DD-RSH-CAM gives zirconium on the boron site (Zr$_{\mathrm{B}}$) in hexagonal BN a nearest-neighbour Zr–N distance, charge state +1 of 1.93 Å, a Δr(Zr) from the lattice site, q = +1 of 1.04 Å, a nearest-neighbour Zr–N distance, charge state 0 of 1.98 Å, a Δr(Zr) from the lattice site, q = 0 of 1.13 Å, a nearest-neighbour Zr–N distance, charge state -1 of 2.04 Å and a Δr(Zr) from the lattice site, q = -1 of 1.21 Å.